{"compound": "CH3CH2OH* dissociation into CH2CH2OH* + H* on the Rh(111) surface at an acac coverage of 1.9 nm⁻²", "system": "1.57 nm² cell, acac: acetylacetonate", "method": "harmonic transition-state theory on rev-vdW-DF2", "remark": "this method missed its lab check on clean surfaces' barriers", "log10 of the forward rate constant in s⁻¹ at 200 °C": 5.5, "log10 of the forward rate constant in s⁻¹ at 300 °C": 6.6, "log10 of the forward rate constant in s⁻¹ at 400 °C": 7.4, "lg(k_rev/s⁻¹) at 300 °C, site-normalised, unit coverages": 6.5}
{"compound": "HCOOH* → COOH* + H* on EtCp-precovered Ir(211) (1.6 EtCp/nm²)", "system": "surface cell area 1.82 nm²", "method": "harmonic transition-state theory on r²SCAN+rVV10//rev-vdW-DF2", "remark": "the same calculation in rev-vdW-DF2 missed its lab check on clean surfaces' barriers", "log10 of the forward rate constant in s⁻¹ at 200 °C": 9.6, "log10 of the forward rate constant in s⁻¹ at 300 °C": 10.2, "log10 of the forward rate constant in s⁻¹ at 400 °C": 10.5, "lg(k_rev/s⁻¹) at 300 °C, site-normalised, unit coverages": -0.7}